{"formula": "gallium aluminum nitride (Ga5AlN6)", "sg": "#6", "xc": "PBEsol", "ρ_calc [g/cm^3]": 5.672, "mean NN distance [Å]": 1.927, "lattice parameter a [Å]": 5.481, "b-axis lattice constant [Å]": 3.167, "cell length c [Å]": 7.753, "conventional unit cell angle β [deg]": 90.04}